Computed values

| Compound | Space group | Case | Functional | Result | measured |
|---|---|---|---|---|---|
| Ti₂P₂O₉ | P2₁/c | ε_[010] = -0.8%, uniaxial | DD-RSH-CAM | theoretical lowest direct bandgap 7.455 eV | - |
| Tl₂O | - | 2D form | HSE06 hybrid DFT | theoretical lowest direct bandgap 1.481 eV | - |
| C₇H₈S | P2₁ | +2.4% biaxial strain parallel to (010) | M08-HX | theoretical lowest direct bandgap 6.749 eV | - |
| C₁₆H₁₂O₂Se₉ | P1̄ | constrained to the C₁₆H₁₂O₂S₉ lattice | r²SCAN+D3(BJ) | theoretical lowest direct bandgap 1.035 eV | - |
| Nb2O5 | Pbam | - | DFT (PBEsol) | theoretical lowest direct bandgap 2.523 eV | Nb2O5 (orthorhombic, Pbam): band gap 3.5 eV |
| HfPt₂S₂Se₄ | P3m1 | - | HSE12s | theoretical lowest direct bandgap 1.556 eV | - |
| GeTeF₆ | R3̄ | under an applied pressure of 10 GPa | PBE0 | theoretical lowest direct bandgap 4.179 eV | - |
| BaTa2Se2S4 | Cm | at 1 GPa | evGW0@r²SCAN | theoretical lowest direct bandgap 2.152 eV | - |
| Li₃AgI₄ | Amm2 | - | DSH | theoretical lowest direct bandgap 5.423 eV | - |
| Y3NbO7 | Pnma | - | DD-r²SCANH | theoretical lowest direct bandgap 5.196 eV | - |
| Li₃LaAs₂ | P3̄m1 | - | HSE12 | theoretical lowest direct bandgap 1.563 eV; directional harmonic mean hole mass ⟨1/m_h*⟩⁻¹ 0.373 m_0 | - |
| La2Sb2O4I3Br | I4mm | - | GW (G₀W₀@HSE06) | theoretical lowest direct bandgap 3.122 eV | - |
| SnCl₂F | I4/mmm | constrained to the PbCl₂F lattice | MS-PBEl | theoretical lowest direct bandgap 2.203 eV | - |
| monoclinic fergusonite LuNbO₄ | - | +4.5% biaxial strain parallel to (001) | GAM | theoretical lowest direct bandgap 3.805 eV | - |
| InSb₃S₃Te₃ | Pm | - | GW (G₀W₀@r²SCAN) | theoretical lowest direct bandgap 0.931 eV | - |
| C₂H₆Zn | P2₁/c | under an applied pressure of 0.5 GPa | DFT-LDA | theoretical lowest direct bandgap 4.421 eV | - |
| PbTe | P63/mmc | - | TASK | theoretical lowest direct bandgap 1.069 eV | PbTe (rocksalt, Fm-3m): smallest direct gap 0.32 eV (300 K) |
| Cd₃Hg₅O₈ | P1 | under an applied pressure of 8 GPa | GW (G₀W₀@r²SCAN) | theoretical lowest direct bandgap 1.439 eV | - |
| SnGaSiN₃ | Cc | - | DD-r²SCANH | theoretical lowest direct bandgap 3.224 eV; median optical excitation energy 6.810 eV | - |
| Ga2Al4P3Sb3 | P-4m2 | -3.6% biaxial strain in the (001) plane | HSE12s | theoretical lowest direct bandgap 1.085 eV | - |
| iodide of Millon's base (Hg₂NI) | - | constrained to the Hg₂NBr lattice | HSE06 hybrid DFT | theoretical lowest direct bandgap 2.066 eV; directional harmonic mean hole mass ⟨1/m_h*⟩⁻¹ 0.558 m_0 | - |
| C₆H₅ClN₂O₂ | Pc | - | revPBE0 | theoretical lowest direct bandgap 3.228 eV | - |
| Ni2In-type SrF₂ | - | under an applied pressure of 3 GPa | HSE06 hybrid DFT | theoretical lowest direct bandgap 8.406 eV; median optical excitation energy 17.03 eV | - |
| Ba2CdSeO6 | Fm-3m | - | HSE06 hybrid DFT | theoretical lowest direct bandgap 1.766 eV; G_Hill 65.73 GPa; modulus of elasticity (Hill average) 168.4 GPa; elastic constant C11 210.4 GPa; elastic constant C12 86.78 GPa; elastic constant C44 68.49 GPa | - |